Calculated properties

wurtzite CoO(0001) with 5.7 bridging OH per nm² (a model of cobalt's native oxide) versus amorphous SiO2 with 4.1 OH per nm², initial uptake of Mo(CO)6 with no inhibitor, at 10 Pa precursor by transition-state theory on HSE06-D3(BJ)//r2SCAN+rVV10 (no better than guessing on published processes) (remark: r2SCAN+rVV10 missed its lab check on sticking probabilities; first steps on ideal surfaces, not a film's selectivity; one patch of a glass that a learned potential made; the slab has a lower form; this approach missed its lab check on selectivity) → log10 of the uptake rate on oxidised Co over that on SiO2 (150 °C) -6.3, log10 of the uptake rate on oxidised Co over that on SiO2 (250 °C) -5.2, log10 of the uptake rate on oxidised Co over that on SiO2 (350 °C) -4.5